* trigonal Al3 As2 In1 Sb2 (#156): r2SCAN meta-GGA enthalpy of formation -0.34 eV atom⁻¹
* Y5As (R-3m): optPBE-vdW enthalpy of formation -0.39 eV atom⁻¹